Calculated properties

scalar-relativistic PBE0 predicts that a neutral Al atom interacting with a neutral Se atom in vacuum (lowest-energy state found, with respect to the isolated atoms) (remark: not checked against measurements) has an interaction energy ΔE_int at 0.5 Å of 899.4 eV, an interaction energy ΔE_int at 0.7 Å of 300.0 eV, an interaction energy ΔE_int at 0.8 Å of 180.4 eV, an interaction energy ΔE_int at 0.9 Å of 114.0 eV, an interaction energy ΔE_int at 1 Å of 74.93 eV and an interaction energy ΔE_int at 1.1 Å of 50.14 eV. RPBE//r2SCAN+rVV10 predicts that the reaction GeH3SiH3(g) → GeH2SiH3* + H* (dissociative adsorption) at the two atoms of one dimer (bare Si and bare Si) on clean Si(001)-2×1 (2.36 nm² cell) (remark: r2SCAN+rVV10 missed its lab check on barriers) has a ΔE‡ relative to the adsorbed reactants of 0.13 eV, a ΔE‡ relative to separated reactants of 0.20 eV, a reverse barrier height of 1.94 eV and an overall ΔE‡ (greatest rise from any state to any that follows it) of 0.20 eV. B2GP-PLYP-D3(BJ)//ωB97X-D3(BJ) gives the gas-phase dissociative ionization e⁻ + SeH(iPr) → SeH⁺ + iPr + 2 e⁻ (remark: not checked against measurements) a thermochemical threshold Eth(0 K) of 12.24 eV. HSE06 + Boltzmann transport with a constant mean free path gives orthorhombic Lu3Cu4Si4 (Immm) (r2SCAN-relaxed structure, a < b < c) (remark: the same calculation in r2SCAN missed its lab check; a component's sign depends on the scattering that is assumed; so anisotropic that a polycrystal's value can lie far from the mean) an ordinary Hall coefficient R0 at 295 K in a weak field parallel to a (negative for electron-like carriers) of 4.29 ×10⁻¹⁰ m³/C, an ordinary RH (B ∥ b, B → 0, 295 K) of 3.25 ×10⁻¹⁰ m³/C, an ordinary weak-field Hall coefficient at 295 K with the field along the c axis (negative for electron-like carriers) of 10.8 ×10⁻¹⁰ m³/C and a 295 K ordinary Hall coeff. (low field, avg. over directions, − for electrons, + for holes) of 6.12 ×10⁻¹⁰ m³/C. DFT (r2SCAN) predicts that a Ga atom (with a share of the trapped electrons; neighbours O at 1.88, 1.88 and 1.91 Å; nearest metal Ga at 2.53 Å; 1.62 Å from the defect) at an O vacancy (charge 0; the missing O was bonded to 1 In, 2 Ga and 1 Zn; nearest metals Ga at 1.6 Å, Ga at 1.7 Å, Zn at 1.8 Å, In at 2.8 Å and Ga at 3.2 Å) in amorphous In-Ga-Zn oxide (In:Ga:Zn = 1:3:6) (remark: such values missed their lab check; a learned potential made the glass) has a quadrupole interaction constant C_Q of the ⁷¹Ga nucleus of -8.9 MHz and a η (EFG) of 0.59. LAK on r2SCAN geometries gives an O atom (bonded to 2 Ga and 1 Zn at 1.83 to 2.03 Å) in amorphous InGaZnO4 with a low mass density of 5.24 g cm⁻³ (defect-free, melt-quenched sample 4) (remark: such values missed their lab check; a learned potential made the glass; the sign means little, as η is near 1) a ¹⁷O quadrupole coupling constant (C_Q) of -3.72 MHz. RPBE//rev-vdW-DF2 predicts that CHOH adsorbed on Ru(0001) precovered with 1.9 (Cp) per nm² (1.59 nm² cell) (remark: the same calculation in rev-vdW-DF2 missed its lab check on clean surfaces; an adsorbed state may be short-lived; the clean surface's cell may differ in width) has a ΔE_ads relative to the clean surface (positive = weaker adsorption) of 0.17 eV. DFT (r2SCAN) predicts that a Ge–vacancy defect pair (GeSi–VSi) in β-Si3N4 (charge -2, on the N site with 3 Si at 1.73 Å, atom: N with 1 N at 1.49 Å, 1 Si at 1.76 Å and 1 Ge at 1.80 Å, part of the defect) has a ground-state q_Bader(N) of -1.27 e. harmonic transition-state theory on RPBE//rev-vdW-DF2 gives *MoF6 → *MoF5 + *F on Mo(110) predosed with fluorine to 7.1 atoms nm⁻² (A = 1.12 nm²) (remark: the layer rearranges into a higher form than its reference, and a lower one may exist; it may split as it lands; no saddle, as the path falls straight to the products; further bonds break past the saddle) a log10 of the reverse rate constant in s⁻¹ at 300 °C, per site at unit coverages of -2.9. rev-vdW-DF2//r2SCAN+rVV10 predicts that the reaction O-H* + RuCpEt(CO)2 → O-RuEt(CO)2* + CpH (RuCpEt(CO)2 = dicarbonyl(cyclopentadienyl)(ethyl)ruthenium) at a full inhibitor layer of (dimethylamino)trimethylsilane (bound by SiMe3(NMe2) + H* → SiC3H9* + C2H7N; 2.8 per nm²), less one molecule per cell, on OH-terminated amorphous SiO2 (4.1 OH nm⁻²) (supercell area of 1.45 nm²) (remark: not checked against measurements; one patch of a glass that a learned potential made; the slab has a lower form) has an apparent barrier (transition state vs. separated reactants) of 1.22 eV, an energy barrier with respect to the adsorbed state of 1.89 eV, a TS energy on the inhibited surface relative to that on the uninhibited surface, each at its best site of 0.78 eV, a reaction energy from the separated reactants to the adsorbed products of 0.82 eV and a ΔEr for non-interacting reactants going to non-interacting products of 1.51 eV. PBEsol on r2SCAN+rVV10 geometries predicts that a freestanding HfO2 membrane with (011) faces and 8 cation layers, derived from the polar oIII polymorph (Pca2_1) (polar axis ∥ c, biaxial strain ε = -1.5%, 1 × (OH⁻ on the +P face, H⁺ on the −P face) added per 36 Å² surface cell) (remark: not checked against measurements) has a specific surface energy (mean of both faces, relative to the equally strained crystal and free H2O at 0 K) of 1.13 J/m2, an energy relative to the bulk monoclinic (P21/c) phase without strain and free H2O at 0 K of 395.5 meV per cation and an E_rel of the parent bulk at equal strain (ref. unstrained bulk m-phase, P21/c) of 78.7 meV per cation. PBE0-D3(BJ)//ωB97X-D3(BJ) predicts that the gas-phase dissociative electron attachment e⁻ + TiOF → TiO⁻ + F (remark: not checked against measurements) has a thermochemical threshold Eth(0 K) of 4.64 eV. LAK on r2SCAN geometries predicts that a Zn atom (bonded to 4 O; 3.36 Å from the defect) at interstitial H (charge -1; as H on metal; nearest metals In at 1.8 Å, Zn at 1.9 Å, In at 2.3 Å, Ga at 2.5 Å and Zn at 3.4 Å) in amorphous mixed oxide of indium, gallium and zinc in the atomic proportions 5:1:3 (remark: such values missed their lab check; a learned potential made the glass; usually not the lowest form at this charge) has an electric quadrupole interaction constant C_Q(⁶⁷Zn) of 14.8 MHz. scalar-relativistic LDA predicts that a neutral H atom interacting with a neutral W atom in vacuum (lowest-energy state found, with respect to the isolated atoms) (remark: not checked against measurements) has an interaction energy ΔE_int at 0.07 Å of 8086.9 eV, an interaction energy ΔE_int at 0.1 Å of 4608.5 eV, an interaction energy ΔE_int at 0.125 Å of 3158.7 eV, an interaction energy ΔE_int at 0.15 Å of 2266.3 eV, an interaction energy ΔE_int at 0.2 Å of 1262.8 eV and an interaction energy ΔE_int at 0.25 Å of 765.0 eV. a mean-field microkinetic model on RPBE//rev-vdW-DF2 (worse than guessing on published processes) predicts that thermal ALD of TiSi2 on Si-terminated C49-TiSi2(021) (axes a < c < b) from TiCl4, then SiH4, then H2 (doses: 10 Pa for 2 s then 100 Pa for 10 s then 100 Pa for 10 s, with 5 s purges) (remark: this model missed its lab check; some by-products' volatility is assumed; no growth of TiSi2; that may be false, as this functional puts deposition too far uphill; not yet steady) has a net Si growth per cycle at 300 °C of 0.017 atoms/nm², a net Ti growth per cycle at 300 °C of 0.00 atoms/nm², a net Si growth per cycle at 400 °C of 0.00 atoms/nm² and a net Ti growth per cycle at 400 °C of 0.00 atoms/nm². RPBE + transition-state theory with r2SCAN vibrations predicts that a vacant Pt site (VPt) in tetragonal Pt2Si (I4/mmm) (remark: the same calculation in r2SCAN missed its lab check on diffusion in compounds) has a log₁₀(Dd / cm² s⁻¹) of the defect itself at 300 °C, perpendicular to the c axis of -11.5.